Simulation summary

According to HSE06, Al2TaNbO8 [Immm] has a theoretical minimum direct energy gap of 3.246 eV.
At the r²SCAN level, Na<sub>4</sub>ZnAs<sub>2</sub> [R-3m] (-0.8% equibiaxial strain in (0001)) shows a frequency of the lowest Γ-point optical mode (negative values denote imaginary frequencies) of 40.31 cm^-1.
At the MS-PBEl level, Ca4Zn [I4/mmm] (on the lattice of Sr4Zn) shows a N(E) within ~0.2 eV of E<sub>F</sub> of 1.059 states/eV per atom.
At the HSE06 level, In4NSbPAs [Cm] (+1.5% uniaxial strain along [010]) shows a V/N of 25.4 Å3/atom.
At the GGA-PBEsol level, MgZrZn<sub>2</sub> [Amm2] shows a Hill-averaged Poisson ratio of 0.283, a v<sub>L</sub> (polycrystal) of 4.918 km/s, a polycrystalline transverse sound velocity of 2.708 km/s and an elastic-constant Debye temperature T<sub>D</sub> of 345.5 K.
At the rVV10 level, Zr<sub>2</sub>IClBr<sub>4</sub> [Pm] shows a frequency of the lowest Γ-point optical mode (negative values denote imaginary frequencies) of 47.47 cm^-1.
According to HSE06, RbAu2PS4 [I222] has a theoretical band-gap energy of 2.77 eV.
At the AM05 level, ordered Si<sub>0.5</sub>Ge<sub>0.5</sub> [Pmna] shows a theoretical band-gap energy of 0.40 eV. When Si0.5Ge0.5 (alloy, amorphous) is measured, the optical gap is 1.43 eV (film, hydrogenated a-Si,Ge:H, about 50 at.% Ge, magnetron sputtered, Tauc plot).
At the optB86b-vdW level, Pd<sub>2</sub>Si [Fm-3m] shows a N(E) within ~0.2 eV of E<sub>F</sub> of 0.591 states/eV per atom, an avg. Fermi velocity v<sub>F</sub> of 5.581 10⁵ m/s and an energy difference ΔE with respect to the P-62m phase of 100.2 meV per atom.
According to PBEsol+DMFT, CoNi<sub>7</sub> [Cmmm] has a theoretical band-gap energy of 0.00 eV.
At the GGA-PBEsol level, Ag2HgSnTeSe3 [Cm] shows a V/N of 28.6 Å3/atom.
According to r²SCAN, La<sub>2</sub>Y<sub>2</sub>PSbBi<sub>2</sub> [P2/m] has a N(E) within ~0.4 eV of E<sub>F</sub> of 0.148 states/eV per atom, a highest Γ-point phonon frequency of the simulation cell of 219.9 cm^-1 and a ΔH<sub>mix</sub> relative to La<sub>4</sub>PSbBi<sub>2</sub> (P2/m) and Y<sub>4</sub>PSbBi<sub>2</sub> (P2/m) of 23.33 meV per atom.
At the HSE12s level, LaCrSi<sub>2</sub> [Cmcm] (remark: not the ground state) shows a theoretical band-gap energy of 0.00 eV.
According to LDA, InAl<sub>2</sub>P<sub>3</sub> [Imm2] (remark: doubtful) has an electron effective mass m* of 0.33 m_e.
According to optB88-vdW, ordered Mo<sub>1.5</sub>W<sub>1.5</sub>Pt [C2] has a N(E) within ~0.4 eV of E<sub>F</sub> of 0.808 states/eV per atom.
According to LDA, TaAu<sub>5</sub> [Amm2] has a N(E) within ~0.4 eV of E<sub>F</sub> of 0.402 states/eV per atom.
At the MACE-MPA-0 (machine-learned potential) level, Zn2Al3GaO8 [R-3m] shows a V/N of 10.0 Å3/atom.
At the HSE06+BSE level, alpha-quartz SiO<sub>2</sub> [P3<sub>2</sub>21] (+2% equibiaxial strain in (0001), other strain components zero) shows an exciton binding energy (lowest direct state) of 1.272 eV and a RI at 589 nm (incl. excitons) of 1.624. Experimentally, unstrained SiO2 (quartz, P3121) has a refractive index of 1.544 (at 589 nm, birefringent). Experimentally, unstrained SiO2 (α-quartz, P3121) has an exciton binding energy of 0.6 eV (single crystal, approximate, absorption edge minus first exciton peak).
At the LDA level, BeZn<sub>2</sub>S<sub>3</sub> [Imm2] (external pressure of 9 GPa) (remark: without LO-TO splitting) shows a maximum zone-center phonon frequency (no LO-TO splitting) of 635 cm^-1.
At the vdW-DF level, HgAl<sub>2</sub> [Fm-3m] (remark: without LO-TO splitting) shows a maximum zone-center phonon frequency (no LO-TO splitting) of 196 cm^-1.
At the PET-OMat-S (machine-learned potential) level, TiIr6Rh [Fm-3m] shows a K<sub>0</sub> of 299 GPa.
At the HSE12s level, L12 Ni3Fe [Pm-3m] (+2.4% biaxial strain in the (001) plane) (remark: without LO-TO splitting) shows a maximum zone-center phonon frequency (no LO-TO splitting) of 282 cm^-1.
According to SevenNet-l3i5 (machine-learned potential), Ti2CuAg3 [P-6m2] has a frequency of the lowest Γ-point optical mode (negative values denote imaginary frequencies) of -46.51 cm^-1.
At the r²SCAN level, HfSe [I4<sub>1</sub>md] shows a V/N of 19.4 Å3/atom.
At the GGA-PBEsol level, MgScB<sub>4</sub> [Pmmm] (superlattice period 1 + 1) shows an intrinsic resistivity at 300 K of 9.3 micro-ohm cm.
According to vdW-DF2, MgZrNi<sub>2</sub> [Fm-3m] (remark: without LO-TO splitting) has a maximum zone-center phonon frequency (no LO-TO splitting) of 294 cm^-1.
At the rVV10 level, In<sub>2</sub>Sb<sub>2</sub>S<sub>3</sub>Se<sub>3</sub> [R3m] (-2% equibiaxial strain in (0001)) shows a V/N of 25.3 Å3/atom.
At the GGA-PBEsol level, HgZn<sub>3</sub>STe<sub>3</sub> [Amm2] shows an E<sub>f</sub> of -0.38 eV/atom.
According to MACE-MPA-0 (machine-learned potential), Ga<sub>2</sub>SbS<sub>4</sub> [I4/m] (+2.4% equibiaxial strain in (001)) has a V/N of 26.7 Å3/atom.
According to GGA-PBEsol, PbCd<sub>3</sub>Zn<sub>2</sub>Se<sub>6</sub> [Cm] has a static relative permittivity of 13.6.
At the LDA level, CaNi<sub>4</sub>SiP<sub>2</sub> [P4/mmm] shows a V/N of 12.8 Å3/atom.
At the BLYP level, Ag<sub>2</sub>CoSn [P6<sub>3</sub>/mmc] (remark: doubtful: it includes the strain energy of another functional's geometry) shows an E<sub>f</sub> of 0.35 eV/atom.